Formula  Symmetry  Theory  Result
cubic Cs2AgInBr6  -  PET-OMat-S (machine-learned potential)  Hill shear modulus 8.55 GPa; polycrystalline Young's modulus (Hill) 22.74 GPa; C11 31.79 GPa; C12 17.57 GPa; C44 9.67 GPa; Voigt-Reuss-Hill Poisson ratio ν_VRH 0.330
HfNb3C4  Pmmn, No. 59  MACE-MPA-0 (machine-learned potential)  Hill shear modulus 141.9 GPa; polycrystalline Young's modulus (Hill) 370.1 GPa; Voigt-Reuss-Hill Poisson ratio ν_VRH 0.304; aggregate compressional wave velocity VP 7.462 km/s; transverse sound velocity vt of the polycrystalline aggregate 3.961 km/s; θD from the mean sound velocity 582.3 K